Simulation summary

V₄CrMn [P4/mmm]
functional: HSE12s
electronic density of states near the Fermi level (within about 0.2 eV): 0.597 states/eV per atom